Simulation summary

Mn4NiAuN2 (space group P-6m2) / DFT-r2SCAN / magnetization M: 1.6 μ_B/atom
MnNi5, slab cut parallel to the (10-10) plane, approximately 7 Å in thickness, {11-20}-oriented in the parent hexagonal frame, platinum in place of the outermost nickel / MS-B86bl / magnetization M: 1.1 μ_B/atom
trigonal Co3AuSn2(10-10) slab (space group P-3m1), 7.5 Å slab / DFT-PBEsol / magnetization M: 0.6 μ_B/atom
Ni3Fe (space group P4/mmm), (110) surface, 3.5 Å film / DFT-PBEsol / magnetization M: 1.3 μ_B/atom
Mn2Ge, slab cut parallel to the (10-10) plane, approximately 14 Å thick, with Ni on the outermost Mn sites / DFT (LDA) / magnetization M: 1.1 μ_B/atom
orthorhombic Mn3Fe4Co2Ni(110) slab (space group Pmmm), 4.0 Å slab / DFT-HSE06 / magnetization M: 2.8 μ_B/atom
Sn2MnTe4 (space group C2/m), (100) surface, 13.5 Å film / DFT-PBEsol / magnetization M: 0.5 μ_B/atom
CoAg2Al2 (space group R3m), (11-20) surface, 4.2 Å film / DFT-HSE06 / magnetization M: 0.4 μ_B/atom